Computed values

formula, space group, case, functional, remark, result
Nb3B3C, Cmcm, "after r2SCAN structural relaxation, unit cell with c < a < b", r2SCAN + Boltzmann transport with a constant relaxation time, this method missed its lab check on Hall coefficients for a constant mean free path; so anisotropic that a polycrystal's value can lie far from the mean, "low-field ordinary Hall constant at 295 K for a field applied along the a direction (positive if hole-like) -7.14 ×10⁻¹⁰ m³/C; ordinary low-field Hall coefficient RH for B ∥ b at 295 K (negative for electrons) -2.55 ×10⁻¹⁰ m³/C; low-field ordinary Hall coefficient RH at 295 K for B ∥ c -5.06 ×10⁻¹⁰ m³/C; ordinary Hall coefficient R0 in the weak-field limit at 295 K, averaged over directions (negative for electron-like carriers) -4.92 ×10⁻¹⁰ m³/C"
LaNi4Si, Cmmm, "after r2SCAN structural relaxation, unit cell with c < a < b", LAK + Boltzmann transport with a constant relaxation time, the same calculation in r2SCAN missed its lab check on Hall coefficients for a constant mean free path, "low-field ordinary Hall constant at 295 K for a field applied along the a direction (positive if hole-like) -0.352 ×10⁻¹⁰ m³/C; ordinary low-field Hall coefficient RH for B ∥ b at 295 K (negative for electrons) 0.378 ×10⁻¹⁰ m³/C; low-field ordinary Hall coefficient RH at 295 K for B ∥ c -3.38 ×10⁻¹⁰ m³/C; ordinary Hall coefficient R0 in the weak-field limit at 295 K, averaged over directions (negative for electron-like carriers) -1.12 ×10⁻¹⁰ m³/C"
Zr2Al4C5, R-3m, relaxed using the r2SCAN functional, r2SCAN + Boltzmann transport with a constant mean free path, this method missed its lab check; so anisotropic that a polycrystal's value can lie far from the mean, "low-field ordinary Hall constant at 295 K for a field applied along the a direction (positive if hole-like) 15.8 ×10⁻¹⁰ m³/C; low-field ordinary Hall coefficient RH at 295 K for B ∥ c -2.83 ×10⁻¹⁰ m³/C; ordinary Hall coefficient R0 in the weak-field limit at 295 K, averaged over directions (negative for electron-like carriers) 9.60 ×10⁻¹⁰ m³/C"
La3Os, Pnma, "r2SCAN structure, axes c < a < b", HSE06 + Boltzmann transport with a constant mean free path, the same calculation in r2SCAN missed its lab check, "low-field ordinary Hall constant at 295 K for a field applied along the a direction (positive if hole-like) -0.666 ×10⁻¹⁰ m³/C; ordinary low-field Hall coefficient RH for B ∥ b at 295 K (negative for electrons) -6.64 ×10⁻¹⁰ m³/C; low-field ordinary Hall coefficient RH at 295 K for B ∥ c -0.686 ×10⁻¹⁰ m³/C; ordinary Hall coefficient R0 in the weak-field limit at 295 K, averaged over directions (negative for electron-like carriers) -2.67 ×10⁻¹⁰ m³/C"
Y5Ir3, P63/mcm, relaxed using the r2SCAN functional, PBEsol + Boltzmann transport with a constant relaxation time, the same calculation in r2SCAN missed its lab check on Hall coefficients for a constant mean free path; the structure isn't fully relaxed; the mean Hall coefficient's sign depends on the scattering that is assumed, "low-field ordinary Hall constant at 295 K for a field applied along the a direction (positive if hole-like) 0.772 ×10⁻¹⁰ m³/C; low-field ordinary Hall coefficient RH at 295 K for B ∥ c -3.91 ×10⁻¹⁰ m³/C; ordinary Hall coefficient R0 in the weak-field limit at 295 K, averaged over directions (negative for electron-like carriers) -0.787 ×10⁻¹⁰ m³/C"
CsAuCl3, Pm-3m, relaxed using the r2SCAN functional, LAK + Boltzmann transport with a constant mean free path, "the same calculation in r2SCAN missed its lab check; without dispersion, so weakly bound layers or chains may lie too far apart", ordinary Hall coefficient for ωcτ ≪ 1 at 295 K (RH < 0 for electrons) 4.95 ×10⁻¹⁰ m³/C
Mn5Si3-type Y5Si3, -, relaxed using the r2SCAN functional, LAK + Boltzmann transport with a constant mean free path, the same calculation in r2SCAN missed its lab check, "low-field ordinary Hall constant at 295 K for a field applied along the a direction (positive if hole-like) -10.3 ×10⁻¹⁰ m³/C; low-field ordinary Hall coefficient RH at 295 K for B ∥ c -26.4 ×10⁻¹⁰ m³/C; ordinary Hall coefficient R0 in the weak-field limit at 295 K, averaged over directions (negative for electron-like carriers) -15.7 ×10⁻¹⁰ m³/C"
Ca5Hg3, I4/mcm, relaxed using the r2SCAN functional, r2SCAN with spin–orbit coupling + Boltzmann transport with a constant mean free path, the same calculation in r2SCAN missed its lab check, "low-field ordinary Hall constant at 295 K for a field applied along the a direction (positive if hole-like) -4.65 ×10⁻¹⁰ m³/C; low-field ordinary Hall coefficient RH at 295 K for B ∥ c -2.34 ×10⁻¹⁰ m³/C; ordinary Hall coefficient R0 in the weak-field limit at 295 K, averaged over directions (negative for electron-like carriers) -3.88 ×10⁻¹⁰ m³/C"
Cr3Si-type Zr3Hg, -, relaxed using the r2SCAN functional, r2SCAN with spin–orbit coupling + Boltzmann transport with a constant mean free path, the same calculation in r2SCAN missed its lab check, ordinary Hall coefficient for ωcτ ≪ 1 at 295 K (RH < 0 for electrons) 2.77 ×10⁻¹⁰ m³/C
LaZnGa, P63/mmc, relaxed using the r2SCAN functional, LAK + Boltzmann transport with a constant mean free path, the same calculation in r2SCAN missed its lab check; the mean Hall coefficient's sign depends on the scattering that is assumed, "low-field ordinary Hall constant at 295 K for a field applied along the a direction (positive if hole-like) 0.282 ×10⁻¹⁰ m³/C; low-field ordinary Hall coefficient RH at 295 K for B ∥ c -0.725 ×10⁻¹⁰ m³/C; ordinary Hall coefficient R0 in the weak-field limit at 295 K, averaged over directions (negative for electron-like carriers) -0.054 ×10⁻¹⁰ m³/C"
HfMoGe, Pnma, "r2SCAN structure, axes b < a < c", HSE06 + Boltzmann transport with a constant relaxation time, the same calculation in r2SCAN missed its lab check on Hall coefficients for a constant mean free path; a component's sign depends on the scattering that is assumed, "low-field ordinary Hall constant at 295 K for a field applied along the a direction (positive if hole-like) -1.21 ×10⁻¹⁰ m³/C; ordinary low-field Hall coefficient RH for B ∥ b at 295 K (negative for electrons) -10.4 ×10⁻¹⁰ m³/C; low-field ordinary Hall coefficient RH at 295 K for B ∥ c 3.59 ×10⁻¹⁰ m³/C; ordinary Hall coefficient R0 in the weak-field limit at 295 K, averaged over directions (negative for electron-like carriers) -2.69 ×10⁻¹⁰ m³/C"
K2Au3, Immm, "r2SCAN structure, axes a < b < c", LAK + Boltzmann transport with a constant mean free path, the same calculation in r2SCAN missed its lab check; a component's sign depends on the scattering that is assumed; so anisotropic that a polycrystal's value can lie far from the mean, "low-field ordinary Hall constant at 295 K for a field applied along the a direction (positive if hole-like) -5.35 ×10⁻¹⁰ m³/C; ordinary low-field Hall coefficient RH for B ∥ b at 295 K (negative for electrons) -6.12 ×10⁻¹⁰ m³/C; low-field ordinary Hall coefficient RH at 295 K for B ∥ c 0.085 ×10⁻¹⁰ m³/C; ordinary Hall coefficient R0 in the weak-field limit at 295 K, averaged over directions (negative for electron-like carriers) -3.79 ×10⁻¹⁰ m³/C"
CaBe2Ge2-type SrPt2As2, -, relaxed using the r2SCAN functional, r2SCAN with spin–orbit coupling + Boltzmann transport with a constant relaxation time, the same calculation in r2SCAN missed its lab check on Hall coefficients for a constant mean free path; so anisotropic that a polycrystal's value can lie far from the mean, "low-field ordinary Hall constant at 295 K for a field applied along the a direction (positive if hole-like) 7.19 ×10⁻¹⁰ m³/C; low-field ordinary Hall coefficient RH at 295 K for B ∥ c -2.73 ×10⁻¹⁰ m³/C; ordinary Hall coefficient R0 in the weak-field limit at 295 K, averaged over directions (negative for electron-like carriers) 3.88 ×10⁻¹⁰ m³/C"
Hf2Pd, I4/mmm, relaxed using the r2SCAN functional, HSE06 + Boltzmann transport with a constant mean free path, the same calculation in r2SCAN missed its lab check, "low-field ordinary Hall constant at 295 K for a field applied along the a direction (positive if hole-like) 2.59 ×10⁻¹⁰ m³/C; low-field ordinary Hall coefficient RH at 295 K for B ∥ c -0.811 ×10⁻¹⁰ m³/C; ordinary Hall coefficient R0 in the weak-field limit at 295 K, averaged over directions (negative for electron-like carriers) 1.46 ×10⁻¹⁰ m³/C"
Au4Al, P213, relaxed using the r2SCAN functional, r2SCAN + Boltzmann transport with a constant mean free path, "this method missed its lab check; the mean Hall coefficient's sign depends on the scattering that is assumed; the bands' parts of the mean Hall coefficient nearly cancel, so unequal scattering could change even its sign", ordinary Hall coefficient for ωcτ ≪ 1 at 295 K (RH < 0 for electrons) 0.961 ×10⁻¹⁰ m³/C
Y3Zn11, Immm, "r2SCAN structure, axes a < b < c", HSE06 + Boltzmann transport with a constant mean free path, the same calculation in r2SCAN missed its lab check; a component's sign depends on the scattering that is assumed, "low-field ordinary Hall constant at 295 K for a field applied along the a direction (positive if hole-like) 5.94 ×10⁻¹⁰ m³/C; ordinary low-field Hall coefficient RH for B ∥ b at 295 K (negative for electrons) -0.342 ×10⁻¹⁰ m³/C; low-field ordinary Hall coefficient RH at 295 K for B ∥ c 0.890 ×10⁻¹⁰ m³/C; ordinary Hall coefficient R0 in the weak-field limit at 295 K, averaged over directions (negative for electron-like carriers) 2.16 ×10⁻¹⁰ m³/C"
tetragonal yttrium disilicide, -, relaxed using the r2SCAN functional, LAK + Boltzmann transport with a constant relaxation time, the same calculation in r2SCAN missed its lab check on Hall coefficients for a constant mean free path, "low-field ordinary Hall constant at 295 K for a field applied along the a direction (positive if hole-like) 0.777 ×10⁻¹⁰ m³/C; low-field ordinary Hall coefficient RH at 295 K for B ∥ c -3.27 ×10⁻¹⁰ m³/C; ordinary Hall coefficient R0 in the weak-field limit at 295 K, averaged over directions (negative for electron-like carriers) -0.571 ×10⁻¹⁰ m³/C"
SrNi2P2, I4/mmm, relaxed using the r2SCAN functional, HSE06 + Boltzmann transport with a constant mean free path, the same calculation in r2SCAN missed its lab check; a component's sign depends on the scattering that is assumed; so anisotropic that a polycrystal's value can lie far from the mean, "low-field ordinary Hall constant at 295 K for a field applied along the a direction (positive if hole-like) 0.043 ×10⁻¹⁰ m³/C; low-field ordinary Hall coefficient RH at 295 K for B ∥ c 0.359 ×10⁻¹⁰ m³/C; ordinary Hall coefficient R0 in the weak-field limit at 295 K, averaged over directions (negative for electron-like carriers) 0.148 ×10⁻¹⁰ m³/C"
YPdSn, Pnma, "at the r2SCAN equilibrium geometry, lattice constants ordered b < a < c", PBEsol + Boltzmann transport with a constant relaxation time, the same calculation in r2SCAN missed its lab check on Hall coefficients for a constant mean free path; a component's sign depends on the scattering that is assumed, "low-field ordinary Hall constant at 295 K for a field applied along the a direction (positive if hole-like) 8.37 ×10⁻¹⁰ m³/C; ordinary low-field Hall coefficient RH for B ∥ b at 295 K (negative for electrons) 0.328 ×10⁻¹⁰ m³/C; low-field ordinary Hall coefficient RH at 295 K for B ∥ c 3.54 ×10⁻¹⁰ m³/C; ordinary Hall coefficient R0 in the weak-field limit at 295 K, averaged over directions (negative for electron-like carriers) 4.08 ×10⁻¹⁰ m³/C"
LuAu2, I4/mmm, relaxed using the r2SCAN functional, LAK + Boltzmann transport with a constant mean free path, the same calculation in r2SCAN missed its lab check, "low-field ordinary Hall constant at 295 K for a field applied along the a direction (positive if hole-like) -1.81 ×10⁻¹⁰ m³/C; low-field ordinary Hall coefficient RH at 295 K for B ∥ c 3.25 ×10⁻¹⁰ m³/C; ordinary Hall coefficient R0 in the weak-field limit at 295 K, averaged over directions (negative for electron-like carriers) -0.126 ×10⁻¹⁰ m³/C"
L21 Au2ScAl, -, relaxed using the r2SCAN functional, LAK + Boltzmann transport with a constant relaxation time, the same calculation in r2SCAN missed its lab check on Hall coefficients for a constant mean free path, ordinary Hall coefficient for ωcτ ≪ 1 at 295 K (RH < 0 for electrons) -0.078 ×10⁻¹⁰ m³/C
LaOs4B4, P42/n, relaxed using the r2SCAN functional, r2SCAN + Boltzmann transport with a constant relaxation time, this method missed its lab check on Hall coefficients for a constant mean free path, "low-field ordinary Hall constant at 295 K for a field applied along the a direction (positive if hole-like) 4.87 ×10⁻¹⁰ m³/C; low-field ordinary Hall coefficient RH at 295 K for B ∥ c 2.40 ×10⁻¹⁰ m³/C; ordinary Hall coefficient R0 in the weak-field limit at 295 K, averaged over directions (negative for electron-like carriers) 4.05 ×10⁻¹⁰ m³/C"
LaRh3B2, P6/mmm, relaxed using the r2SCAN functional, r2SCAN with spin–orbit coupling + Boltzmann transport with a constant relaxation time, the same calculation in r2SCAN missed its lab check on Hall coefficients for a constant mean free path; so anisotropic that a polycrystal's value can lie far from the mean, "low-field ordinary Hall constant at 295 K for a field applied along the a direction (positive if hole-like) 2.32 ×10⁻¹⁰ m³/C; low-field ordinary Hall coefficient RH at 295 K for B ∥ c 8.80 ×10⁻¹⁰ m³/C; ordinary Hall coefficient R0 in the weak-field limit at 295 K, averaged over directions (negative for electron-like carriers) 4.48 ×10⁻¹⁰ m³/C"
CaIr2Ge2, I4/mmm, relaxed using the r2SCAN functional, r2SCAN + Boltzmann transport with a constant relaxation time, this method missed its lab check on Hall coefficients for a constant mean free path, "low-field ordinary Hall constant at 295 K for a field applied along the a direction (positive if hole-like) 3.83 ×10⁻¹⁰ m³/C; low-field ordinary Hall coefficient RH at 295 K for B ∥ c -0.611 ×10⁻¹⁰ m³/C; ordinary Hall coefficient R0 in the weak-field limit at 295 K, averaged over directions (negative for electron-like carriers) 2.35 ×10⁻¹⁰ m³/C"
Pb2BiAuTe2S3, Pmmn, "r2SCAN structure, axes a < c < b", PBEsol + Boltzmann transport with a constant relaxation time, "the same calculation in r2SCAN missed its lab check on Hall coefficients for a constant mean free path; without dispersion, so weakly bound layers or chains may lie too far apart; so anisotropic that a polycrystal's value can lie far from the mean; numerically unsure, as it hardly conducts in one direction", "low-field ordinary Hall constant at 295 K for a field applied along the a direction (positive if hole-like) 5.00 ×10⁻¹⁰ m³/C; ordinary low-field Hall coefficient RH for B ∥ b at 295 K (negative for electrons) -4.52 ×10⁻¹⁰ m³/C; low-field ordinary Hall coefficient RH at 295 K for B ∥ c -32.6 ×10⁻¹⁰ m³/C; ordinary Hall coefficient R0 in the weak-field limit at 295 K, averaged over directions (negative for electron-like carriers) -10.7 ×10⁻¹⁰ m³/C"
LuCuSn, P63/mmc, relaxed using the r2SCAN functional, LAK + Boltzmann transport with a constant mean free path, the same calculation in r2SCAN missed its lab check; the mean Hall coefficient's sign depends on the scattering that is assumed, "low-field ordinary Hall constant at 295 K for a field applied along the a direction (positive if hole-like) -0.833 ×10⁻¹⁰ m³/C; low-field ordinary Hall coefficient RH at 295 K for B ∥ c -1.14 ×10⁻¹⁰ m³/C; ordinary Hall coefficient R0 in the weak-field limit at 295 K, averaged over directions (negative for electron-like carriers) -0.936 ×10⁻¹⁰ m³/C"
Li2ZnGe, P63/mmc, r2SCAN structure, r2SCAN + Boltzmann transport with a constant relaxation time, this method missed its lab check on Hall coefficients for a constant mean free path; so anisotropic that a polycrystal's value can lie far from the mean, "low-field ordinary Hall constant at 295 K for a field applied along the a direction (positive if hole-like) -30.8 ×10⁻¹⁰ m³/C; low-field ordinary Hall coefficient RH at 295 K for B ∥ c 15.3 ×10⁻¹⁰ m³/C; ordinary Hall coefficient R0 in the weak-field limit at 295 K, averaged over directions (negative for electron-like carriers) -15.4 ×10⁻¹⁰ m³/C"
Ni4Au2Si7, C2/m, r2SCAN-optimized geometry with lattice parameters b < c < a, HSE06 + Boltzmann transport with a constant mean free path, the same calculation in r2SCAN missed its lab check; so anisotropic that a polycrystal's value can lie far from the mean, "ordinary Hall coefficient R0 in the weak-field limit at 295 K, averaged over directions (negative for electron-like carriers) 8.35 ×10⁻¹⁰ m³/C"
Cs5Hg19, I4/m, relaxed using the r2SCAN functional, LAK + Boltzmann transport with a constant relaxation time, the same calculation in r2SCAN missed its lab check on Hall coefficients for a constant mean free path, "low-field ordinary Hall constant at 295 K for a field applied along the a direction (positive if hole-like) -24.9 ×10⁻¹⁰ m³/C; low-field ordinary Hall coefficient RH at 295 K for B ∥ c -18.6 ×10⁻¹⁰ m³/C; ordinary Hall coefficient R0 in the weak-field limit at 295 K, averaged over directions (negative for electron-like carriers) -22.8 ×10⁻¹⁰ m³/C"
BaTl4, C2/m, r2SCAN-optimized geometry with lattice parameters b < c < a, HSE06 + Boltzmann transport with a constant relaxation time, the same calculation in r2SCAN missed its lab check on Hall coefficients for a constant mean free path, "ordinary Hall coefficient R0 in the weak-field limit at 295 K, averaged over directions (negative for electron-like carriers) 3.45 ×10⁻¹⁰ m³/C"
Cd3In, Pm-3m, relaxed using the r2SCAN functional, r2SCAN with spin–orbit coupling + Boltzmann transport with a constant mean free path, the same calculation in r2SCAN missed its lab check; the lattice has imaginary phonons at 295 K in one or more functionals, ordinary Hall coefficient for ωcτ ≪ 1 at 295 K (RH < 0 for electrons) -0.206 ×10⁻¹⁰ m³/C
Al5Mo, R-3c, relaxed using the r2SCAN functional, r2SCAN with spin–orbit coupling + Boltzmann transport with a constant relaxation time, the same calculation in r2SCAN missed its lab check on Hall coefficients for a constant mean free path, "low-field ordinary Hall constant at 295 K for a field applied along the a direction (positive if hole-like) -2.14 ×10⁻¹⁰ m³/C; low-field ordinary Hall coefficient RH at 295 K for B ∥ c -2.56 ×10⁻¹⁰ m³/C; ordinary Hall coefficient R0 in the weak-field limit at 295 K, averaged over directions (negative for electron-like carriers) -2.28 ×10⁻¹⁰ m³/C"